First-principles data

Calculations on SiGe3C (#44) with r2SCAN yield a mean atomic volume of 17.5 A^3/atom. With r2SCAN, we obtain for MoHfZr4N6 (#12) a bulk modulus B0 of 163 GPa. With HSE06, we obtain for MnNa2I6 (#225) (remark: doubtful: it includes the strain energy of another functional's geometry) a ΔEf of -0.78 eV per atom. With r²SCAN+D3(BJ), we obtain for C4H6Cl10Ge4 (#2) (uniaxial strain ε = +1% along [010]) a mean atomic volume of 19.4 A^3/atom. With MACE-MPA-0 (machine-learned potential), we obtain for SnIn2Se (#25) an energy relative to the ordered I-42d structure of 5.112 meV/atom. Calculations on TiZr2S6 (#162) (ordered, space group P-31m, 33% unlike pairs) with rev-vdW-DF2 yield a ΔEf of -1.61 eV per atom. Calculations on Hg3Pb3S4Te2 (#156) with MACE-MPA-0 (machine-learned potential) (remark: without LO-TO splitting) yield a highest-frequency Γ mode without LO–TO splitting of 219 cm⁻¹. With PBEsol, we obtain for MgGaF5 (C2/c) an electron effective mass m* of 0.55 m0. Calculations on InCdAgSe3 (#9) with TM yield a calculated energy band gap of 0.15 eV. With PET-OMat-S (machine-learned potential), we obtain for SrGe2Te3 (#164) a mean atomic volume of 30.9 A^3/atom. With HSE06, we obtain for Sn2BiNbO6 (R3) (+4.5% uniaxial strain along [11-20]) a calculated smallest direct gap of 3.234 eV and an orientationally averaged effective hole mass (harmonic average) of 0.608 m0. Calculations on Y3O (P6322) with SevenNet-l3i5 (machine-learned potential) yield a G_Hill of 13.19 GPa, a Hill-averaged Young's modulus of 37.70 GPa, an elastic stiffness coefficient c11 of 100.5 GPa, an elastic stiffness coefficient c12 of 81.70 GPa, an elastic stiffness coefficient c13 of 71.74 GPa and an elastic stiffness coefficient c33 of 159.4 GPa.